DFT (PBEsol) run on α-cristobalite SiO2(101) with 4.9 single silanols per nm², band of the wag of CH2 bonded to C and Zn (mixed with the rock of CH3 bonded to C; one mode per cell) at the reacting site after the step O-SiMe3* + ZnEt2 → O-ZnEt* + SiMe3Et (earlier: SiMe3(NMe2) binds at O-H and loses NMe2 as HNMe2), 1.6 nm² cell (remark: not checked against measurements; the product may have lower forms; rough, from few k-points) finished: sum of the two in-plane components of the infrared intensity per cell = 1.5 km/mol